First-principles data

r2SCAN+rVV10 predicts that Ba2PdAuSb2 (space group P-6m2) has a CIELAB lightness L* of 70, a CIELAB a* (+ red, − green) of 2, a yellowness (b*) of 7 and a CIELAB chroma C* of 8.

r²SCAN predicts that LaNiCuZn2 (space group Imm2) has a CIELAB lightness L* of 84, a CIELAB a* (+ red, − green) of 2, a yellowness (b*) of 3 and a CIELAB chroma C* of 3.

r²SCAN gives CaSnB (space group P-6m2) a CIELAB lightness L* of 60, a CIELAB a* (+ red, − green) of 6, a yellowness (b*) of -16 and a CIELAB chroma C* of 17.

r²SCAN gives TiNbCu (space group P4/nmm) a CIELAB lightness L* of 81, a CIELAB a* (+ red, − green) of 4, a yellowness (b*) of 2 and a CIELAB chroma C* of 4.

r²SCAN gives Y6As3P2Te (space group C2/m) a CIELAB lightness L* of 66, a CIELAB a* (+ red, − green) of -1, a yellowness (b*) of 0.00 and a CIELAB chroma C* of 1.

r²SCAN predicts that Ta2NbZn (space group P21/m) has a CIELAB lightness L* of 78, a CIELAB a* (+ red, − green) of 2, a yellowness (b*) of 3 and a CIELAB chroma C* of 4.

r²SCAN gives CaScCu2Si2 (space group P-3m1) a CIELAB lightness L* of 77, a CIELAB a* (+ red, − green) of 0.00, a yellowness (b*) of 10 and a CIELAB chroma C* of 10.

r²SCAN gives Pd2Pt3Ge2 (space group C2/m) a CIELAB lightness L* of 76, a CIELAB a* (+ red, − green) of 0.00, a yellowness (b*) of 4 and a CIELAB chroma C* of 4.

r²SCAN predicts that Mg2NiRhGe2 (space group Ibam) has a CIELAB lightness L* of 75, a CIELAB a* (+ red, − green) of -5, a yellowness (b*) of 12 and a CIELAB chroma C* of 13.

r²SCAN predicts that HfZr2Ni2 (space group P4/mbm) has a CIELAB lightness L* of 80, a CIELAB a* (+ red, − green) of -1, a yellowness (b*) of 6 and a CIELAB chroma C* of 6.

r²SCAN predicts that Y4SiSe3 (space group Pm-3m) has a CIELAB lightness L* of 60, a CIELAB a* (+ red, − green) of 2, a yellowness (b*) of -1 and a CIELAB chroma C* of 3.

r²SCAN predicts that DyRu2Si2 (space group I4/mmm) has a CIELAB lightness L* of 74, a CIELAB a* (+ red, − green) of -3, a yellowness (b*) of 8 and a CIELAB chroma C* of 8.

r²SCAN predicts that Y6Ir5Pd (space group Immm) has a CIELAB lightness L* of 77, a CIELAB a* (+ red, − green) of 6, a yellowness (b*) of 20 and a CIELAB chroma C* of 21.

r²SCAN predicts that LaIrIn (space group Pnma) has a CIELAB lightness L* of 77, a CIELAB a* (+ red, − green) of -2, a yellowness (b*) of 1 and a CIELAB chroma C* of 3.

r²SCAN gives ZrPd5Au2 (space group Pbam) a CIELAB lightness L* of 80, a CIELAB a* (+ red, − green) of 2, a yellowness (b*) of 1 and a CIELAB chroma C* of 2.

r²SCAN predicts that Ca5YS6 (space group C2/m) has a CIELAB lightness L* of 36, a CIELAB a* (+ red, − green) of -2, a yellowness (b*) of -10 and a CIELAB chroma C* of 11.

r²SCAN predicts that TaAu (space group P4/nmm) has a CIELAB lightness L* of 81, a CIELAB a* (+ red, − green) of -5, a yellowness (b*) of 0.00 and a CIELAB chroma C* of 5.

r²SCAN gives La2Ni4P3 (space group I-4m2) a CIELAB lightness L* of 74, a CIELAB a* (+ red, − green) of 0.00, a yellowness (b*) of 5 and a CIELAB chroma C* of 5.

r²SCAN gives CaNi4SbAs2 (space group P4/mmm) a CIELAB lightness L* of 73, a CIELAB a* (+ red, − green) of 2, a yellowness (b*) of 4 and a CIELAB chroma C* of 5.

r²SCAN predicts that NdCo2As2 (space group I4/mmm) has a CIELAB lightness L* of 72, a CIELAB a* (+ red, − green) of 2, a yellowness (b*) of 3 and a CIELAB chroma C* of 3.

r²SCAN gives In2Al (space group I4/mcm) a CIELAB lightness L* of 96, a CIELAB a* (+ red, − green) of 0.00, a yellowness (b*) of 0.00 and a CIELAB chroma C* of 0.00.

r²SCAN gives NiPdPt2 (space group R-3m) a CIELAB lightness L* of 86, a CIELAB a* (+ red, − green) of 0.00, a yellowness (b*) of 3 and a CIELAB chroma C* of 3.

r²SCAN predicts that ScTi4N6 (space group Cmcm) has a CIELAB lightness L* of 64, a CIELAB a* (+ red, − green) of -2, a yellowness (b*) of -8 and a CIELAB chroma C* of 8.

r²SCAN gives CoAu3Al6 (space group P3m1) a CIELAB lightness L* of 78, a CIELAB a* (+ red, − green) of -2, a yellowness (b*) of -1 and a CIELAB chroma C* of 2.